## gaseous SeMe(CF3), name: methyl(trifluoromethyl)selenium
G0W0@ωB97X-D3(BJ)//ωB97X-D3(BJ) results
remark: not checked against measurements
binding energy of occupied level 11 (counted from the highest, with levels of like energy grouped): 20.3 eV
binding energy of occupied level 12 (counted from the highest, with levels of like energy grouped): 21.7 eV
binding energy of occupied level 13 (counted from the highest, with levels of like energy grouped): 23.5 eV
binding energy of occupied level 14 (counted from the highest, with levels of like energy grouped): 25.1 eV
binding energy of occupied level 15 (counted from the highest, with levels of like energy grouped): 38.3 eV
binding energy of occupied level 16 (counted from the highest, with levels of like energy grouped): 41.0 eV

## gaseous CF3COMe, name: 1,1,1-trifluoroacetone
G0W0@ωB97X-D3(BJ)//ωB97X-D3(BJ) results
remark: not checked against measurements
binding energy of occupied level 11 (counted from the highest, with levels of like energy grouped): 20.7 eV
binding energy of occupied level 12 (counted from the highest, with levels of like energy grouped): 21.5 eV
binding energy of occupied level 13 (counted from the highest, with levels of like energy grouped): 24.2 eV
binding energy of occupied level 14 (counted from the highest, with levels of like energy grouped): 25.6 eV
binding energy of occupied level 15 (counted from the highest, with levels of like energy grouped): 33.5 eV
binding energy of occupied level 16 (counted from the highest, with levels of like energy grouped): 38.7 eV

## gaseous SeEtCl, name: chloro(ethyl)selenium
G0W0@ωB97X-D3(BJ)//ωB97X-D3(BJ) results
remark: not checked against measurements
binding energy of occupied level 11 (counted from the highest, with levels of like energy grouped): 22.0 eV
binding energy of occupied level 12 (counted from the highest, with levels of like energy grouped): 24.8 eV
binding energy of occupied level 13 (counted from the highest, with levels of like energy grouped): 26.1 eV

## gaseous BH2(NEtMe), name: (ethylmethylamino)borane
G0W0@ωB97X-D3(BJ)//ωB97X-D3(BJ) results
remark: not checked against measurements
binding energy of occupied level 11 (counted from the highest, with levels of like energy grouped): 20.3 eV
binding energy of occupied level 12 (counted from the highest, with levels of like energy grouped): 22.4 eV
binding energy of occupied level 13 (counted from the highest, with levels of like energy grouped): 24.3 eV
binding energy of occupied level 14 (counted from the highest, with levels of like energy grouped): 28.4 eV